compound	system	functional	mixing enthalpy ΔH_mix with respect to MgCdCl4 and MgCdI4 in the same 2D structure [meV atom⁻¹]
ordered Mg0.5Cd0.5I1.5Cl0.5	free-standing 2D crystal	PET-MAD-S 1.6 (machine-learned potential)	6.909
ordered Mg0.5Cd0.5I1.25Cl0.75	free-standing 2D crystal	PET-MAD-S 1.6 (machine-learned potential)	7.589